Computed values

PET-OMAD-S (machine-learned potential) run on AgNb (R-3m) finished: energy relative to the Cmmm structure = 27.54 meV/atom
DFT-PBE run on CNNb2 (R-3m) finished: density of states within about 0.2 eV of the Fermi level = 0.311 states/eV per atom, mean Fermi velocity = 7.219 10⁵ m/s
DFT-PBEsol run on HfSrTe6, two-dimensional (2D) nanosheet, isotropic in-plane strain of +1% finished: calculated band gap = 0.00 eV
DFT-PBEsol run on FeNi7 (Cmmm) finished: energy of formation = -0.03 eV per atom
DFT-PBEsol run on Co2CuNi (Imm2), under +3.6% shear between [100] and [010] finished: net moment = 0.96 μB per atom
DFT-HSE06 run on ordered CdS0.5Se0.5, two-dimensional (2D) nanosheet (remark: doubtful) finished: ionization potential = 5.36 eV
EAM (force field) run on AlCo2Pt (Pmmm), (100)-plane biaxial strain: +1.6%, cell clamped out of plane finished: energy relative to the unstrained cell = 7.689 meV/atom, mean in-plane stress, positive in tension = 5.685 GPa
DFT-PBE run on Cu2Li2S4W (I-42m) finished: energy of formation = -0.44 eV per atom
revPBE run on GeSiSn (P3m1), +2.4% strain along the [0001] axis, no transverse cell relaxation finished: density of states within about 0.2 eV of the Fermi level = 0.035 states/eV per atom
RPBE run on PdGe (palladium monogermanide) (P63/mmc) (remark: doubtful: it relaxed to a cell whose proportions differ from the given one's by over 8%) finished: density of states within about 0.2 eV of the Fermi level = 0.419 states/eV per atom, mean Fermi velocity = 8.414 10⁵ m/s
DFT-PBEsol run on ordered In0.25Ga0.5Al0.25P (Amm2), (100)-plane biaxial strain: -3%, cell clamped out of plane finished: mean distance to the nearest neighbour = 2.328 Å, shortest distance from Al to its first shell of neighbours = 2.324 Å, longest distance from Al to its first shell of neighbours = 2.366 Å
PET-OMat-S (machine-learned potential) run on C3Ge5Si8 (Cm) finished: lowest optical phonon at the zone centre (negative if imaginary) = 54.65 cm⁻¹
GW (G0W0@LDA) run on CdS (cadmium(II) sulfide) (P3221) finished: calculated band gap = 1.67 eV [measured: CdS (phase not stated): band gap 2.4 eV (direct, bulk)]
DFT-PBE run on NiAs (nickel arsenide) (F-43m) finished: density = 5.972 g/cm³, mean distance to the nearest neighbour = 2.294 Å, lattice constant a = 5.297 Å, shortest distance from Ni to another atom = 2.294 Å [measured: NiAs (nickeline, P63/mmc): density 7.79 g/cm³]
DFT-PBEsol run on HfScSi4Ti2 (Pm) finished: calculated band gap = 0.00 eV
DFT (LDA) run on CuNiRh2 (Cm), -0.75% axial strain in the [100] direction finished: lattice constant a = 9.326 Å, lattice constant b = 2.633 Å, lattice constant c = 4.374 Å, density = 11.34 g/cm³, mean distance to the nearest neighbour = 2.516 Å, shortest distance from Cu to its first shell of neighbours = 2.506 Å